HSE06 gives substitutional carbon (C_O) with additional hydrogen near the a-HfO2/a-In3GaZn2O8 heterointerface (in the amorphous In3GaZn2O8, 2.5 Å away from interface 1) (remark: one site in one model; the passivant doesn't stay bonded at the defect; its depth differs with its charge) a total spin magnetisation in charge state +4 of 1 μB and a largest local magnetic moment by Hirshfeld analysis, on In, charge state +4 of 0.23 μB.
HSE06 gives a near-interface P–H complex (P on the Ge site) in GeO2/Ge(001) (3.6 Å from interface 1 on the Ge side) (remark: one site in one model; the passivant doesn't stay bonded at the defect) a total spin magnetisation in charge state -2 of 0.00 μB.
HSE06 gives Al_Si near the SiO2/Al0.25Ga0.75N polar-face interfaces (5.9 Å into a-SiO2 from interface 1, where SiO2 meets the metal-polar (0001) face of Al0.25Ga0.75N, site with 4 bonds to O) (remark: one site in one model) a total spin magnetisation in charge state -1 of 0.00 μB, a closest-neighbor bond length of the Al atom, to O, charge state -1 of 1.717 Å and a partial charge of the aluminum atom from intrinsic atomic orbitals, charge state -1 of 1.41 e.
HSE06 gives V_O–2H complex near the interface of a-La2O3 on a-SiO2 (in the amorphous SiO2, 1.6 Å away from interface 1) (remark: one site in one model) a total spin magnetisation in charge state 0 of 0.00 μB.
HSE06 predicts that a near-interface Ga dangling bond (three N neighbours) with an extra O, Si3N4 on polar-face GaN (in the GaN, 0.6 Å away from interface 1 with Si3N4, gallium face (0001)) (remark: one site in one model; the passivant also bonds to other atoms) has a total spin magnetisation in charge state -1 of 0.00 μB, a closest-neighbor bond length of the O atom, to Si, charge state -1 of 1.601 Å and a partial charge of the oxygen atom from intrinsic atomic orbitals, charge state -1 of -0.87 e.
HSE06 predicts that near-interface La_Hf in an a-HfO2/a-InGaZn4O7 stack (interface 1, depth 0.8 Å into a-HfO2, 5 oxygen neighbors) (remark: one site in one model) has a total spin magnetisation in charge state -1 of 0.00 μB, a closest-neighbor bond length of the La atom, to O, charge state -1 of 2.172 Å and a partial charge of the lanthanum atom from intrinsic atomic orbitals, charge state -1 of 0.94 e.
r²SCAN+rVV10 gives one chlorine atom on suspended monolayer 1H-WS2 with a single top-side sulfur vacancy (transition-state structure for through-plane transport) (remark: bonds of the sheet break open) a net spin magnetisation of 1 μB.
HSE06 predicts that V_O with added F near the a-HfO2/a-SiO2 interface (in the amorphous SiO2, 5.5 Å away from interface 1) (remark: one site in one model) has a total spin magnetisation in charge state 0 of 1 μB, a closest-neighbor bond length of the F atom, to Si, charge state 0 of 1.596 Å, a partial charge of the fluorine atom from intrinsic atomic orbitals, charge state 0 of -0.52 e and a largest local magnetic moment by Hirshfeld analysis, on Si, charge state 0 of 0.50 μB.
HSE06 gives an O vacancy with added 2 H near the interface of amorphous Al2O3 on ZnO(11-20) (at a depth of 0.5 Å in the ZnO from interface 1) (remark: one site in one model) a total spin magnetisation in charge state +1 of 1 μB and a largest local magnetic moment by Hirshfeld analysis, on H, charge state +1 of 0.21 μB.
HSE06 gives In on P's site near the interface of Al2O3 on In-terminated InP(001) (7.8 Å into the InP from interface 2, the lower cation-terminated (001) face of InP against Al2O3, at a site bonded to 4 In) (remark: one site in one model; its depth differs with its charge) a total spin magnetisation in charge state +4 of 0.00 μB, a closest-neighbor bond length of the In atom, to P, charge state +4 of 2.811 Å and a partial charge of the indium atom from intrinsic atomic orbitals, charge state +4 of 0.23 e.
HSE06 predicts that V_Ga near the Al2O3/In0.5Ga0.5As(001) interface with As termination (In0.5Ga0.5As side of interface 1 (upper As-terminated (001) face, against Al2O3), 2.4 Å deep, coordinated by 4 As) (remark: one site in one model; the carrier is trapped on other atoms nearby) has a total spin magnetisation in charge state -2 of 1 μB, a nearest As–As spacing across the vacancy for q = -2 of 2.48 Å and a largest local magnetic moment by Hirshfeld analysis, on In, charge state -2 of 0.38 μB.
HSE06 predicts that V_O with added S near the a-HfO2/a-In2O3 interface (in the amorphous HfO2, 1.0 Å away from interface 1) (remark: one site in one model; its depth differs with its charge) has a total spin magnetisation in charge state +6 of 0.00 μB, a closest-neighbor bond length of the S atom, to O, charge state +6 of 1.479 Å and a partial charge of the sulfur atom from intrinsic atomic orbitals, charge state +6 of 1.80 e.
HSE06 gives an O vacancy with added S near the interface of SiO2 on the polar faces of 4H-SiC (0.7 Å into the amorphous SiO2 from interface 2, the C face (000-1) of 4H-SiC against SiO2) (remark: one site in one model) a total spin magnetisation in charge state -2 of 0.00 μB, a closest-neighbor bond length of the S atom, to Si, charge state -2 of 2.021 Å and a partial charge of the sulfur atom from intrinsic atomic orbitals, charge state -2 of -0.57 e.
HSE06 predicts that interstitial O atom in the vicinity of the a-HfO2/a-InGaZnO4 interface (d = 4.5 Å from interface 2 into a-InGaZnO4, bonding: 2 O (q = +2), 1 In + 2 Zn (q = -2)) (remark: one site in one model) has a total spin magnetisation in charge state +1 of 1 μB, a closest-neighbor bond length of the O atom, to another O, charge state +1 of 1.298 Å, a partial charge of the oxygen atom from intrinsic atomic orbitals, charge state +1 of -0.22 e and a largest local magnetic moment by Hirshfeld analysis, on O, charge state +1 of 0.52 μB.
HSE06 predicts that an O vacancy with added H near the interface of amorphous Al2O3 on amorphous SiO2 (2.1 Å into the amorphous Al2O3 from interface 1) (remark: one site in one model; the passivant doesn't stay bonded at the defect; its depth differs with its charge) has a total spin magnetisation in charge state +3 of 0.00 μB, a closest-neighbor bond length of the H atom, to O, charge state +3 of 0.979 Å and a partial charge of the hydrogen atom from intrinsic atomic orbitals, charge state +3 of 0.40 e.
r²SCAN+rVV10 predicts that one S atom on free-standing monolayer h-BN with a 21.8° tilt grain boundary of pentagons and heptagons containing B–B bonds (penetration transition state, optimized defect has two distinct faces, one denoted upper) (remark: bonds of the sheet break open) has a net spin magnetisation of 0.00 μB.